Computed values

| Formula | Symmetry | Theory | Remark | Electron effective mass [m₀] |
|---|---|---|---|---|
| SnSi3O8 | #81 | GGA-PBE | - | 0.82 |
| PbZnO2 | #99 | rVV10 | doubtful | 0.38 |